orthorhombic (Pca2_1) HfO2(001) ferroelectric capacitor with W(110) electrodes at zero bias, 8 cation planes thick, bcc W strained to fit the film, abrupt single-domain model, polarization counted from cubic fluorite, with 1/2 O removed for each outermost cation at its top interface, at the top electrode by PBEsol with a finer k-mesh on r2SCAN+rVV10 geometries (remark: the same calculation in r2SCAN+rVV10 missed its lab check; includes any change in the interface's bonding) → change in the interfacial barrier EC − EF on ferroelectric switching (P away from minus toward the electrode) 0.32 eV
Co (Fm-3m), [110] tensile deformation with full transverse and shear relaxation by GGA-PBEsol (remark: past the first instability in PBEsol) → strain energy at 6.2% tensile strain 30.3 meV/atom, strain energy at 7.5% tensile strain 40.6 meV/atom, strain energy at 8.6% tensile strain 50.0 meV/atom, strain energy at 10% tensile strain 61.7 meV/atom, strain energy at 12.5% tensile strain 79.7 meV/atom
alpha-quartz SiO2 (P3221), vacancy of Si next to interstitial H, net spin 1 μB at charge -2 and 0 μB at charge -3, in a metastable form at charge -3 by HSE (remark: one charge is never the lowest (negative U); an unsure charge correction; such values missed their lab check) → relaxation energy in charge state -2, from the equilibrium geometry of charge state -3 1.37 eV, relaxation energy in charge state -3, from the equilibrium geometry of charge state -2 2.59 eV
B-decorated Σ13 [001](320) symmetrical tilt boundary in fcc copper, at interstitial sites, 1.45 atoms nm⁻² of solute by LAK + Landauer transport (remark: the same calculation in r2SCAN missed its lab check on pure metals' clean boundaries; may not be converged) → excess specific resistance relative to the clean boundary 0.063 fΩ m², area-normalized resistance 0.184 fΩ m², mean electron reflection probability 17.6 %, Landauer conductance divided by cross-sectional area 0.9579 ×10¹⁵ S/m²
gallium zinc oxide (amorphous, 2 Ga per 1 Zn), O atom (bonded to 3 Ga; 2.97 Å from the defect) at an O vacancy (charge +2; the missing O was bonded to 2 Ga and 1 Zn; nearest metals Ga at 2.0 Å, Ga at 2.3 Å, Zn at 2.5 Å, Ga at 3.1 Å and Ga at 3.4 Å) by LAK on r2SCAN geometries (remark: such values missed their lab check; a learned potential made the glass; includes a lasting rearrangement of the glass) → ¹⁷O quadrupolar coupling constant C_Q 5.54 MHz
amorphous In-Ga-Zn oxide (In:Ga:Zn = 2:1:3), In atom (bonded to 6 O; to 5 O without the defect; 2.54 Å from the defect) at interstitial H (charge -1; as a hydroxyl; nearest metals Zn at 2.1 Å, Zn at 2.3 Å, Zn at 2.4 Å, In at 2.5 Å and In at 2.7 Å) by r²SCAN (remark: not checked against measurements; a learned potential made the glass; the structure isn't a minimum in HSE06; metals trap two of the electrons, and in HSE06 such forms are almost never as stable as charge +1; includes a lasting rearrangement of the glass; without the cell's charged background, about 0.2 eV higher per unit of positive charge; with the core hole its sign may differ) → initial-state indium 1s core-electron binding energy minus its mean value in the film without defects 0.13 eV, In 1s BE shift (initial state only, same atom, defective minus pristine) 0.10 eV
InGaZnO4 (P2/m), Sn dopant on a Ga site adjacent to a N dopant on an O site, ordered-cation cell, O site, neighbours 2 Ga + 2 Zn, d_avg = 2.03 Å, M = 1 μB (q = +1), M = 0 μB (q = 0), metastable at q = 0 by r2SCAN + one-dimensional multiphonon theory with HSE06 coupling (remark: depends on where the coupling is taken; such values missed their lab check badly, and real capture can be far faster) → hole capture cross section by direct multiphonon emission at 300 K for the defect in charge state 0 1.8e-14 cm²
Mg3CdTe4 (P-43m), Cr on Mg's site, an ordered alloy by HSE (remark: spin-orbit coupling matters here, and is left out; less sure for a partly filled d or f shell; the host's gap may be too narrow; this method missed its lab check) → donor level (0/+1) above Ev 0.35 eV, donor ionization energy (0/+1) 2.41 eV, acceptor ionization energy (-1/0) 1.91 eV, acceptor level (-1/0) below Ec 0.84 eV
α-AlF3(01-12) with one added AlF3 unit, ligand transfer F* + Ga(NMe2)3 → NMe2* + GaF(NMe2)2, which hands NMe2 to the added Al atom (originally bonded to 5 F), 1.92 nm² cell by rev-vdW-DF2//r2SCAN+rVV10 (remark: r2SCAN+rVV10 missed its lab check on barriers; a higher saddle may lie on the way; the product has a lower form; the saddle may be that of another motion) → overall energy barrier, desorption included (largest energy rise from any state to any later state) 2.51 eV
Ge(111) with one H on each top Ge atom, etch step (*Ge)SiI3 + I(g) → *Ge• + SiI4(g) (I• breaking the last Si-Ge back bond, from the Si side), 1.25 nm² slab cell by r2SCAN+rVV10 → silicon-iodine distance in the transition-state geometry, for the bond that forms 3.11 Å, interatomic Si-Ge distance in the activated complex (bond cleaved by the reaction) 2.50 Å, lower bound on the magnitude of the transition-state imaginary frequency 128 1/cm
gaseous TeHCl, name: chlorohydridotellurium by G0W0@ωB97X-D3(BJ)//ωB97X-D3(BJ) → BE of occupied level 1 (levels counted from the highest, degeneracies grouped) 8.8 eV
silicon-rich a-SiN:H ([H] = 13 at.%, cell composition Si52N56H16), reaction Si-N + HCl → Si-Cl + H-N of one molecule with one Si-N bond, attack on Si bonded to 4 N, cleaving one typical 1.71 Å bond to N that links 3 Si, at 105° and 117° to that bond by rev-vdW-DF2 on r2SCAN+rVV10 geometries (remark: barely checked against measurements; the glass is a bond-switching model; probably about 0.2 eV too low, to judge by coupled cluster on molecules; the attacked bond doesn't fully break) → transition-state energy relative to the gas-phase molecule and pristine glass 2.23 eV, E_act with respect to the molecule's most favorable state next to the bond 2.24 eV
bare NiAl(110), Cl atom (bonded to W, and to Al of the surface; Cl-W 2.73 Å, Cl-surface Al 2.26 Å; one of 2 alike) of intact adsorbed WCl6, coverage 1.08 per nm² by r2SCAN on r2SCAN+rVV10 geometries (remark: partly dissociated, with a bond stretched by over 18%; may be in another magnetic state; at best metastable, as a reacted form is lower) → net Bader charge of the chlorine atom in the ground state -0.70 e, Bader charge on core-ionised Cl, counting the hole's positive charge -0.10 e, screening electrons gained by the adsorbate with the core hole (Bader count, which overstates charge transfer) 0.67
amorphous In-Ga oxide (In:Ga = 2:1), Ga atom (bonded to 5 O; 3.31 Å from the defect) at interstitial H (charge +1; as a hydroxyl; nearest metals In at 2.5 Å, In at 2.6 Å, In at 2.8 Å, Ga at 2.9 Å and In at 3.0 Å) by LAK on r2SCAN geometries (remark: such values missed their lab check; a learned potential made the glass; includes a lasting rearrangement of the glass) → ⁷¹Ga NMR quadrupolar coupling parameter C_Q 17.0 MHz
surface reaction AlH(CH3)2(ads) → Al(CH3)2(ads) + H(ads) on Al/Sc-terminated Al3Sc(111) initially covered with 8.6 Cl adatoms per nm², slab cell with a surface area of 1.16 nm² by RPBE//rev-vdW-DF2 (remark: the saddle has no imaginary mode on a rigid slab; the layer rearranges into a higher form than its reference, and a lower one may exist; the top lies below the separated reactants or products) → ETS − EIS, with the adsorbed reactant as initial state -0.01 eV
bare Re(0001) substrate, ordered monolayer of the amine C12H27N (R-NH2 → RNH2*, R = dodecyl), coverage 5.08 molecules nm⁻², 1 per surface cell by r2SCAN+rVV10 on rev-vdW-DF2 geometries (remark: this kind of calculation missed its lab check; such changes were mostly too negative) → WF shift vs. uncoated substrate -3.19 eV
baddeleyite-type HfO2, S dopant on an O site adjacent to a La dopant on a Hf site, charge 0, spin 1/2, on the O site with 3 Hf at a mean 2.08 Å, about C1 symmetry, nucleus: Hf with 6 O at 2.04 to 2.24 Å and 1 S at 2.45 Å, 2.45 Å from the atom with the most spin by DD-PBE0 on HSE06 geometries (remark: this charge is never the stable one; the isotropic part lacks core polarization) → ¹⁷⁷Hf Fermi contact hyperfine interaction 5.79 MHz, ¹⁷⁷Hf anisotropic hyperfine parameter b (A∥ = a + 2b) 2.66 MHz
cleavage of the In-O bond in In(OH)2(H2O)-OSi(OH)3 (a model cluster for In silicate) by aqueous H3PO4, extra explicit waters: 3, etchant: 1 M, path: new group binds to the metal first by ωB97M-V/SMD//B3LYP-D4 (remark: this method missed its lab check; includes the metal's uptake of water; the metal may hold too few waters; forms with a further bridge, which can be much lower, were left out) → electronic energy of the product complex relative to the isolated reactants -162.5 kJ/mol
4H-SiC (P6_3mc), Sc dopant on a Si site adjacent to a P dopant on a Si site, 4H polytype, charge +1, spin 1/2, on the quasi-cubic site of Si and the quasi-cubic site of Si, about C1 symmetry, nucleus: C with 4 Si at 1.88 to 1.90 Å, 2.8 Å from the atom with the most spin by HSE → A_iso(¹³C) 11.3 MHz, ¹³C anisotropic hyperfine parameter b (A∥ = a + 2b) 8.59 MHz, N↑ − N↓ in the atom's Voronoi cell 0.075 electrons, s-projected spin magnetization within the atom's PAW sphere 0.003 electrons, p contribution to the site's PAW-sphere spin magnetisation 0.046 electrons
indium zinc oxide (amorphous, 1 In per 1 Zn), Zn atom (neighbours O at 1.92, 1.96 and 1.97 Å; H at 1.64 Å; nearest metal Zn at 2.71 Å; 1.64 Å from the defect) at interstitial H (charge -1; as H on metal; nearest metals Zn at 1.6 Å, In at 1.9 Å, Zn at 2.2 Å, In at 3.2 Å and In at 3.2 Å) by HSE06 on r2SCAN geometries (remark: such values missed their lab check; a learned potential made the glass; usually not the lowest form at this charge) → ⁶⁷Zn quadrupolar coupling constant C_Q -10.1 MHz, EFG tensor asymmetry 0.72
CdTe, vacancy on the Cd sublattice adjacent to an I dopant on a Te site, charge -1, atom: I with 3 Cd at 2.98 Å, part of the defect by r²SCAN → net Bader charge on I in the ground state -0.46 e
MgZn3Se4 (P-43m), Co dopant on a Zn site, ordered phase of the alloy by r2SCAN with HSE06 band edges (remark: this method missed its lab check) → lower end of the stable charge-state range -1 e
Cl on O's site in amorphous In-Zn oxide (In:Zn = 1:3), at an O site originally bonded to Zn at 1.92 Å, Zn at 2.15 Å, In at 2.17 Å, In at 2.43 Å, Fermi level at the conduction band minimum, against ½Cl2 and ½O2 by r²SCAN (remark: a learned potential made the glass; not checked against measurements; one site in one model; includes a lasting rearrangement of the glass) → energy required to form the defect in charge state +1 0.98 eV
CoSi2 (Fm-3m), freestanding 1.13 nm (110) film, 6 layers of atoms, upper face decorated with ordered nitrogen adatoms (5 nm⁻²), J ∥ [1-10], T = 300 K by PBEsol on rescaled r2SCAN geometries (remark: not checked against measurements) → width-normalized ballistic conductance 7.19 G₀/nm, G_ballistic/A 0.494 ×10¹⁵ S/m², per-area ballistic conductance ratio (G/A)/(G/A)_bulk 0.615, σ/σ_bulk (same constant τ) 0.371, ballistic conductance normalized to the clean-film value in the same crystallographic direction 0.756
bare C54-TiSi2(001), surface Si atom (bonded to H, Si and 4 Ti, and to Al of the adsorbate; 0.1 Å above the adsorbate-free surface's top heavy atom) beside reacted AlHMe2 (split into C2H6Al (on Si and Ti) and H (on Si and Ti)), coverage 0.64 per nm² by PBEsol ΔSCF on r2SCAN+rVV10 geometries (remark: its lab check passed, but had no case like this; the thin slab distorts; the surface is metastable, as it has a lower form; other products may be lower) → Si 2p3/2 core-level binding energy (CLBE, Fermi-level reference, aligned to one measured peak) 99.41 eV, XPS chemical shift of Si 2p3/2 from the substrate component 0.25 eV
Ni2Si (Pnma), Mn impurity, Δμi ≤ 0 and vacancy E_f ≥ 0 as the only bounds on the rich limits, no limits from other compounds by RPBE on r2SCAN geometries (remark: the same calculation in r2SCAN missed its lab check) → Q (V_Ni mechanism, equilibrium, Ni-rich, from the most stable site) 3.16 eV, activation energy for Ni-vacancy-mediated diffusion at equilibrium under Si-rich conditions, referenced to the most stable site 1.51 eV
Ruddlesden-Popper Sr5Ti4O13 with 4 Sr replaced by Ba per 2 formula units, lowest arrangement found, stress-free, space group Fmm2, the ideal Ruddlesden-Popper cell's axes a ≤ b by r2SCAN+rVV10 (remark: not checked against measurements) → cell parameter a 3.943 Å, lattice parameter b 3.943 Å, c 36.187 Å, cell volume per formula unit 281.31 Å^3, avg. ∠M–X–M (X = anion linking MX₆ octahedra) 176.8 °
indium gallium oxide (amorphous, 1 In per 1 Ga), O atom (bonded to 2 In and 1 Ga; 3.93 Å from the defect) at an O vacancy (charge +2; the missing O was bonded to 1 In and 2 Ga; nearest metals Ga at 1.8 Å, Ga at 2.3 Å, In at 2.5 Å, In at 3.1 Å and In at 3.4 Å) by LAK on r2SCAN geometries (remark: such values missed their lab check; a learned potential made the glass) → ¹⁷O quadrupolar coupling constant C_Q 5.21 MHz
fluorinated bixbyite In2O3(111) with a bridging fluorine density of 3.4 × 10¹⁴ cm⁻², surface F atom (bonded to Si of the adsorbate; 0.3 Å above the adsorbate-free surface's top heavy atom) beside reacted SiMe3Cl (split into C3H9FSi (with F from the slab, with no bond to the surface) and Cl (on In)), adsorbed at an areal density of 0.56/nm² by r2SCAN+rVV10 (remark: other products may be lower) → distance from surface F to the bonded Si atom of the adsorbate 1.66 Å
bare GaN (10-10) substrate, surface Ga atom (bonded to H and 3 N; 0.1 Å below the adsorbate-free surface's top heavy atom) beside reacted B2H6 (rearranged), adsorbed at an areal density of 1.01/nm² by r2SCAN on r2SCAN+rVV10 geometries (remark: other products may be lower) → net Bader charge of the gallium atom in the ground state 1.59 e, Bader charge on core-ionised Ga, counting the hole's positive charge 1.89 e
TiSi (Pnma), free-standing 1.45 nm thick (010) film, 8 atomic layers by PBEsol on rescaled r2SCAN geometries → DOS at EF 0.444 states/(eV atom)
aqueous-phase ligand substitution [VO(H2O)5]²⁺ + C2H4NO2⁻ → [VO(C2H4NO2)(H2O)3]⁺ + 2 H2O, ligand, in any protonation state: glycinate by PBE0-D3(BJ)/SMD//B3LYP-D4 with 12 explicit outer waters (remark: the same calculation in ωB97M-V/SMD missed its lab check; the method's mean absolute error on like measurements is 3.3 log units; a structure keeps a stray imaginary mode) → log K for binding at 25 °C 10.4